DFT results

Crystal; Space group; System; Functional; Result
(100) Ta9VO25 surface; I-4; -; r²SCAN; E_surf 1.16 J/m2
(11-2) V4Al5 surface; C2/m; -; r²SCAN; E_surf 1.90 J/m2
Ti2TaC3; P-3m1; -; r²SCAN; "volumetric mass density 8.25 g cm⁻³; atomisation energy per atom 7.62 eV atom⁻¹; DOS at the Fermi level 0.243 per eV per atom"
Hf3N; R-3c; H(i); r²SCAN; "binding energy for single-H insertion 0.59 eV; relaxation volume of one H interstitial 0.7 Å3; net spin moment change of the simulation cell after inserting one hydrogen atom 0.00 μ_B"
Mn3Ga9Si; P6_3/mmc; -; r²SCAN; calculated VBM–CBM gap 0.00 eV
NaTa3O8; Ibam; -; r²SCAN; net spin moment 0.00 μB/atom
(11-21) DyCuIn surface; P-62m; -; r²SCAN; "DFT-r2SCAN adsorption energy of atomic hydrogen -0.994 eV; E_ads of CO (r2SCAN) -1.73 eV; r2SCAN adsorption energy of H relative to that of CO 0.74 eV"
Ca2PbI6; R-3m; -; r2SCAN+rVV10; "volumetric mass density 4.72 g cm⁻³; decomposition energy (negative if stable) 1 meV/atom; atomisation energy per atom 3.28 eV atom⁻¹"